DFT results

* ordered Ta0.5Nb1.5RuSi2 (space group Cm, no. 8): HSE06 calculated band gap Eg 0.0 eV
* ordered Cd0.625Hg0.375S (space group P3m1, no. 156), P3m1 order with 12% unlike pairs: TPSSh calculated band gap Eg 1.0 eV
* YCrGa5 (space group P4/mmm, no. 123), spins ferromagnetic: LDA calculated band gap Eg 0.0 eV
* SrIn2SnO6 (space group R-3, no. 148), +0.5% biaxial strain in the (0001) plane: LAK calculated band gap Eg 3.0 eV
* ordered In0.8Ga0.2P0.6As0.4 (space group Imm2, no. 44): HSE06 calculated band gap Eg 1.0 eV
* SrCuMnGe2 (space group I-4m2): HSEsol calculated band gap Eg 0.0 eV
* Fr3HCl2 (space group P-3m1, no. 164): HSE06 calculated band gap Eg 3.6 eV
* Hf2TiVO8 (space group Pmm2), +0.8% uniaxial strain along [010]: PBEsol calculated band gap Eg 0.0 eV
* GeH2I2 (space group C2/m): r2SCAN+rVV10 calculated band gap Eg 2.4 eV
* Hf4Zr2FeAs2 (space group Amm2), -2% uniaxial strain along [010]: r2SCAN+SOC calculated band gap Eg 0.0 eV
* β-cristobalite SiO2 (space group I-42d, no. 122), +2.25% shear strain between [100] and [001]: revPBE0 calculated band gap Eg 8.4 eV [observed: unstrained SiO2 (phase not stated): band gap = 9.0 eV (300 K)]
* Pb6SiS8 (space group F-43m): mBJ calculated band gap Eg 2.9 eV
* CsRb2Ag3As2 (space group R-3m, no. 166): BLYP calculated band gap Eg 1.4 eV
* MgHg7S4Se4 (space group P3m1): r2SCANh calculated band gap Eg 0.2 eV
* C12H4N2O2 (space group P-1, no. 2): HSE06+D3 calculated band gap Eg 1.2 eV
* SnPtS3Te (space group P3m1, no. 156), +1.6% uniaxial strain along [11-20]: vdW-DF3-opt1 calculated band gap Eg 0.0 eV
* C2H9N4Te4P (space group Cc, no. 9), at 2.5 GPa: r2SCAN+D3(BJ) calculated band gap Eg 1.3 eV
* Co5Pd4 (space group I4/mmm, no. 139): MS-B86bl calculated band gap Eg 0.0 eV
* C9H6FeO8 (space group P-1, no. 2): optB88-vdW calculated band gap Eg 2.3 eV
* PbCd2STe2 (space group Imm2): GW (G0W0@r2SCAN) calculated band gap Eg 1.8 eV
* MnFe4Co2Pd (space group P4/mmm, no. 123): r2SCAN calculated band gap Eg 0.0 eV
* Co2InAg3Ru4 (space group Amm2), on the lattice of Co2InAg3Cu4: HSE06 calculated band gap Eg 0.0 eV
* Li2YSbS4 (space group I-4m2, no. 119): HSE06 calculated band gap Eg 0.3 eV
* InGa2Al3N6 (space group P3m1, no. 156): SOGGA11-X calculated band gap Eg 4.6 eV